{"formula": "Au4Cu3", "sg": "I4/mmm", "case": "(100) surface, 7.3 Å film", "xc": "WC", "electronic DOS in a window of about ±0.2 eV centered on the Fermi energy [states/eV per atom]": 0.292}
{"formula": "MnP-type ZrTe", "sg": "Pnma", "case": "(110) surface, 8.3 Å film", "xc": "r²SCAN", "electronic DOS in a window of about ±0.2 eV centered on the Fermi energy [states/eV per atom]": 0.682}
{"formula": "Au₃InSb₂", "sg": "I4/mmm", "case": "(110) facet, 8.4 Å film", "xc": "r2SCAN+D3(BJ)", "remark": "doubtful", "electronic DOS in a window of about ±0.2 eV centered on the Fermi energy [states/eV per atom]": 0.429}
{"formula": "Sc₃Ir₂Zn", "sg": "P4/mmm", "case": "(101) facet, 12.1 Å film", "xc": "r²SCAN", "electronic DOS in a window of about ±0.2 eV centered on the Fermi energy [states/eV per atom]": 0.568}
{"formula": "SnSiTe₃", "sg": "P-31m", "case": "2D sheet, 2 layers", "xc": "LDA", "electronic DOS in a window of about ±0.2 eV centered on the Fermi energy [states/eV per atom]": 0.384}
{"formula": "MgLa₂Y", "sg": "C2/m", "case": "(100) facet, 13.1 Å film", "xc": "HISS", "electronic DOS in a window of about ±0.2 eV centered on the Fermi energy [states/eV per atom]": 0.978}
{"formula": "Hf4AuSnN2", "sg": "P-6m2", "case": "(11-20) surface, 6.5 Å film", "xc": "GGA-PBEsol", "electronic DOS in a window of about ±0.2 eV centered on the Fermi energy [states/eV per atom]": 0.575}
{"formula": "SbVS₄", "sg": "P2/m", "case": "2D sheet, 3 layers", "xc": "rev-vdW-DF2", "remark": "doubtful", "electronic DOS in a window of about ±0.2 eV centered on the Fermi energy [states/eV per atom]": 0.332}
{"formula": "HfFeRhAl", "sg": "F-43m", "case": "(110) facet, 8.6 Å film", "xc": "r²SCAN", "electronic DOS in a window of about ±0.2 eV centered on the Fermi energy [states/eV per atom]": 0.450, "spin polarization near the Fermi level [%]": -15.32, "largest atomic spin magnetic moment [μB]": 2.270}
{"formula": "Sr₅AgZn₄", "sg": "P4/mmm", "case": "(110) facet, 5.4 Å film", "xc": "r²SCAN", "remark": "doubtful", "electronic DOS in a window of about ±0.2 eV centered on the Fermi energy [states/eV per atom]": 0.702}
{"formula": "TaNbNi", "sg": "Fmmm", "case": "(110) facet, 4.2 Å film", "xc": "HSE", "electronic DOS in a window of about ±0.2 eV centered on the Fermi energy [states/eV per atom]": 0.874}
{"formula": "V₅Ru₆Si", "sg": "Cmmm", "case": "(010) facet, 19.0 Å film", "xc": "HSE", "electronic DOS in a window of about ±0.2 eV centered on the Fermi energy [states/eV per atom]": 0.682}
{"formula": "SrAg₂Al₂", "sg": "P4/nmm", "case": "(110) facet, 6.6 Å film", "xc": "r2SCAN+SOC", "remark": "doubtful", "electronic DOS in a window of about ±0.2 eV centered on the Fermi energy [states/eV per atom]": 0.475}
{"formula": "ordered Sr₁.₅Ca₀.₅Zn", "sg": "P4mm", "xc": "r²SCAN", "electronic DOS in a window of about ±0.2 eV centered on the Fermi energy [states/eV per atom]": 0.824}
{"formula": "Nb₅TiC₆", "sg": "C2/m", "case": "(010) facet, 14.1 Å film", "xc": "HSE", "electronic DOS in a window of about ±0.2 eV centered on the Fermi energy [states/eV per atom]": 0.263}
{"formula": "HfCuZn", "sg": "P-6m2", "xc": "r²SCAN", "electronic DOS in a window of about ±0.2 eV centered on the Fermi energy [states/eV per atom]": 0.708, "average band velocity magnitude at EF [10⁵ m/s]": 4.764}